DFT results

| Crystal | Symmetry | System | Functional | Remark | Surface energy [J/m2] |
|---|---|---|---|---|---|
| Co$_{2}$La$_{2}$Mg(100) surface | P4/mbm, no. 127 | 10.9 Å thin film | rVV10 | doubtful: it includes the strain energy of another functional's geometry | 1.1 |
| TiW2 | I4/mmm | (101) surface, 11.9 Å film | GGA-PBEsol | - | 3.3 |